Computed values

formula  symmetry  theory  Drude plasma energy ħΩ_p [eV]  root-mean-square Fermi velocity [×10⁵ m/s]  resistivity–mean free path product (ρλ) [×10⁻¹⁶ Ω m²]  ω<sub>p</sub>,min [eV]  largest principal value of ω<sub>p</sub> [eV]  product of resistivity and electron mean free path along the most favourable axis [×10⁻¹⁶ Ω m²]
Bi<sub>2</sub>PtSe  R-3m, rhombohedral  r2SCAN+rVV10  7.26  11.0  10.7  7.24  7.27  10.4